triclinic Cu4Ge2SeS5 (space group P1) was studied in DFT (LDA) (remark: doubtful: it includes the strain energy of another functional's geometry), where its enthalpy of mixing ΔH_mix from the Cc end members Cu2GeSe3 and Cu2GeS3 equals 7.783 meV per atom.